Calculations on Cu2CdGeSe4 (C2) with r²SCAN yield a ΔE relative to the I-42m configuration of 13.82 meV per atom.
Calculations on SiTe (Cmc21) (+1.5% uniaxial strain along [001], other dimensions held) with HSE06 yield a computed E_g of 0.8 eV. Measurements on unstrained SiTe (amorphous) find an optical gap of 1.24 eV (mobility edge to mobility edge transition, pump-probe reflectivity).